Calculations on an O atom (neighbours Ga at 2.03 Å (which has 5 O), Zn at 2.03 Å (4 O), Zn at 2.07 Å (4 O), Zn at 2.12 Å (4 O)) in amorphous Ga-Zn oxide (Ga:Zn = 1:5) (defect-free, quenched sample 6, 1 eV broadening, energy scale calibrated to ZnO's measured peak) with r2SCAN with a full core hole (remark: such values missed their lab check; a learned potential made the glass) yield an O K-edge absorption threshold (taken at a cross-section of 0.25 Mb) of 532.02 eV, a spectral centroid E_c of the oxygen K-edge absorption in the range 528 to 548 eV of 538.25 eV and an oxygen K-shell absorption peak energy E_p (only peak) of 533.9 eV.
Calculations on an O atom (neighbours Zn at 1.91 Å (which has 4 O), Zn at 1.94 Å (4 O), Zn at 1.96 Å (4 O), Ga at 2.05 Å (4 O)) in gallium zinc oxide (amorphous, 1 Ga per 2 Zn) (non-defective cell, melt-quench realization 7, spectrum broadened by 1 eV, photon energies calibrated using the experimental ZnO peak) with r2SCAN with a full core hole (remark: such values missed their lab check; a learned potential made the glass) yield an O K-edge absorption threshold (taken at a cross-section of 0.25 Mb) of 532.68 eV, a spectral centroid E_c of the oxygen K-edge absorption in the range 528 to 548 eV of 538.67 eV, an O K-edge NEXAFS peak position (1st of 2) of 534.9 eV and an energy of the 2nd of 2 peaks in the O K-edge XANES of 543.1 eV.
With r2SCAN with a full core hole, we obtain for an O atom (of a hydroxyl; neighbours Ga at 1.89 Å (which has 4 O), In at 2.33 Å (6 O), In at 2.35 Å (6 O); H at 1.003 Å; 1.0 Å from the defect) at interstitial H (charge +1; as a hydroxyl; nearest metals Ga at 2.3 Å, In at 2.4 Å, Ga at 2.6 Å, In at 3.0 Å and In at 3.4 Å) in amorphous In-Ga oxide (In:Ga = 2:1) (1 eV broadening, energy scale calibrated to ZnO's measured peak) (remark: such values missed their lab check; a learned potential made the glass) an O K-edge absorption threshold (taken at a cross-section of 0.25 Mb) of 533.77 eV, a spectral centroid E_c of the oxygen K-edge absorption in the range 528 to 548 eV of 539.73 eV, an O K-edge NEXAFS peak position (1st of 4) of 535.6 eV, an energy of the 2nd of 4 peaks in the O K-edge XANES of 537.6 eV, an O K-edge photoabsorption peak location (no. 3 of 4) of 540.4 eV and an energy of the 4th of 4 peaks in the oxygen K-edge X-ray absorption spectrum of 544.6 eV.
With LAK with a full core hole on r2SCAN geometries, we obtain for an O atom (neighbours In at 2.14 Å (which has 5 O), In at 2.19 Å (6 O), In at 2.28 Å (6 O)) in amorphous In-Ga oxide (In:Ga = 3:1) (defect-free, quenched sample 6, 1 eV broadening, energy scale calibrated to ZnO's measured peak) (remark: such values missed their lab check; a learned potential made the glass) an O K-edge absorption threshold (taken at a cross-section of 0.25 Mb) of 531.08 eV, a spectral centroid E_c of the oxygen K-edge absorption in the range 528 to 548 eV of 537.55 eV, an O K-edge NEXAFS peak position (1st of 2) of 533.6 eV and an energy of the 2nd of 2 peaks in the O K-edge XANES of 537.5 eV.
With LAK with a full core hole on r2SCAN geometries, we obtain for an O atom (neighbours Zn at 1.89 Å (which has 4 O), In at 2.13 Å (6 O), In at 2.19 Å (6 O), In at 2.23 Å (5 O)) in amorphous In-Zn oxide (In:Zn = 5:1) (defect-free, quenched sample 5, 1 eV broadening, energy scale calibrated to ZnO's measured peak) (remark: such values missed their lab check; a learned potential made the glass) an O K-edge absorption threshold (taken at a cross-section of 0.25 Mb) of 531.79 eV, a spectral centroid E_c of the oxygen K-edge absorption in the range 528 to 548 eV of 538.66 eV, an O K-edge NEXAFS peak position (1st of 2) of 534.2 eV and an energy of the 2nd of 2 peaks in the O K-edge XANES of 539.0 eV.
With LAK with a full core hole on r2SCAN geometries, we obtain for an O atom (neighbours In at 2.06 Å (which has 5 O), In at 2.08 Å (5 O), In at 2.36 Å (6 O), In at 2.51 Å (6 O)) in amorphous In-Zn oxide (In:Zn = 1:1) (defect-free, quenched sample 5, 1 eV broadening, energy scale calibrated to ZnO's measured peak) (remark: such values missed their lab check; a learned potential made the glass) an O K-edge absorption threshold (taken at a cross-section of 0.25 Mb) of 531.29 eV, a spectral centroid E_c of the oxygen K-edge absorption in the range 528 to 548 eV of 538.09 eV, an O K-edge NEXAFS peak position (1st of 3) of 533.1 eV, an energy of the 2nd of 3 peaks in the O K-edge XANES of 536.8 eV and an O K-edge photoabsorption peak location (no. 3 of 3) of 540.1 eV.
Calculations on an O atom (neighbours In at 2.06 Å (which has 5 O), In at 2.09 Å (5 O), In at 2.13 Å (6 O)) in amorphous InGaZnO4 of low density (4.75 g/cm³) (defect-free, quenched sample 3, rearranged to a lower form, 1 eV broadening, energy scale calibrated to ZnO's measured peak) with r2SCAN with a full core hole (remark: such values missed their lab check; a learned potential made the glass) yield an O K-edge absorption threshold (taken at a cross-section of 0.25 Mb) of 531.10 eV, a spectral centroid E_c of the oxygen K-edge absorption in the range 528 to 548 eV of 538.34 eV, an O K-edge NEXAFS peak position (1st of 3) of 533.4 eV, an energy of the 2nd of 3 peaks in the O K-edge XANES of 536.1 eV and an O K-edge photoabsorption peak location (no. 3 of 3) of 539.2 eV.
With r2SCAN with half a core hole, we obtain for an O atom (neighbours Ga at 1.86 Å (which has 5 O), Ga at 1.88 Å (5 O), Zn at 2.10 Å (4 O), In at 2.14 Å (6 O)) in a-In–Ga–Zn–O with cation ratio In:Ga:Zn = 2:1:1 (non-defective cell, melt-quench realization 8, spectrum broadened by 1 eV, photon energies calibrated using the experimental ZnO peak) (remark: such values missed their lab check; a learned potential made the glass) an O K-edge absorption threshold (taken at a cross-section of 0.25 Mb) of 533.10 eV, a spectral centroid E_c of the oxygen K-edge absorption in the range 528 to 548 eV of 539.37 eV and an oxygen K-shell absorption peak energy E_p (only peak) of 538.6 eV.